Calculated properties

SevenNet-l3i5 (machine-learned potential) gives Ta6Cr2FeCo3 [Immm] a formation energy of -0.17 eV/atom.
PET-OMAD-S (machine-learned potential) gives Li6AsSb [P-6m2] a formation energy of -0.67 eV/atom.
r2SCAN gives Si5C3Ge2 [Imm2] (remark: doubtful: it relaxed to a cell whose proportions differ from the given one's by over 8%) a formation energy of 0.11 eV/atom.
PBEsol predicts that SiGe5N8 [Cc] has a formation energy of -0.34 eV/atom.
LDA predicts that VMoO5 [P4/n] (remark: doubtful: it includes the strain energy of another functional's geometry) has a formation energy of -2.41 eV/atom.
r2SCAN+D3(BJ) predicts that potassium monosilicide [P3m1] has a formation energy of 0.03 eV/atom.
PBEsol predicts that Rb2SeCl4IBr [I4mm] has a formation energy of -1.12 eV/atom.
r2SCAN predicts that Li3InAl2Te6 [I-4] has a formation energy of -0.83 eV/atom.
LDA gives Y3PBi2 [P-3m1] (remark: doubtful: it includes the strain energy of another functional's geometry) a formation energy of -1.19 eV/atom.
r2SCAN+rVV10+SOC predicts that PdPtF6 [R-3] has a formation energy of -1.43 eV/atom.
HSE06 predicts that CuSn [P2/m] (remark: doubtful: it includes the strain energy of another functional's geometry) has a formation energy of 0.16 eV/atom.
r2SCAN+D4+SOC predicts that NaCu2PSe4 [I-42m] has a formation energy of -0.41 eV/atom.